Simulation summary

Q: What does DFT-HSE06 give for a neutral interstitial H atom in Rb4KI5 (Immm) (30 atoms/cell) (remark: doubtful: two programs disagree under PBEsol)?
A: The largest atomic spin magnetic moment is 0.616 μB.